First-principles data

Formula  Space group  Method  Formation energy per atom [eV atom⁻¹]
Cu₂ZnY₂S₅  Cm, No. 8  MACE-MPA-0+D3(BJ) (machine-learned potential)  -1.15
ZrMoVN₃  Imm2, No. 44  N12  -0.67